First-principles data

Crystal	System	Theory	Remark	Result
R3m-phase InGaZnO4 doped on the O site at Se/(Se + O) = 6.25 at.% (3.1×10²¹ Se atoms/cm³)	crystal with Ga and Zn in separate layers, periodic array of neutral dopants, site beside 1 Ga and 3 Zn, at the undoped r2SCAN lattice, site symmetry 3m, no spin-orbit coupling	DFT (r2SCAN)	not checked against measurements; another form is close in energy, and other methods may prefer it; the valence band edge is ill-defined	calculated mean energy of the lowest impurity band in the gap (above the valence band edge) 0.21 eV; calculated bottom of the lowest impurity band in the gap (above the valence band edge) 0.07 eV; calculated top of the lowest impurity band in the gap (above the valence band edge) 0.69 eV; filling of the lowest impurity band in the gap 100 %; share on Se of the lowest impurity band in the gap 30 %; share on Se's neighbors of the lowest impurity band in the gap 18 %
Sb-doped 4H-SiC (P6₃mc, 1.3×10²¹ cm⁻³, 2.78% of C sites substituted)	periodic array of neutral dopants, site beside 4 Si (hexagonal), at the undoped r2SCAN lattice, site symmetry 3m, no spin-orbit coupling	TASK on r²SCAN geometries	not checked against measurements; another form is close in energy, and other methods may prefer it; the valence band edge is ill-defined	calculated mean energy of the lowest impurity band in the gap (above the valence band edge) 0.06 eV; calculated bottom of the lowest impurity band in the gap (above the valence band edge) -0.20 eV; calculated top of the lowest impurity band in the gap (above the valence band edge) 0.70 eV; filling of the lowest impurity band in the gap 100 %; share on Sb of the lowest impurity band in the gap 29 %; share on Sb's neighbors of the lowest impurity band in the gap 11 %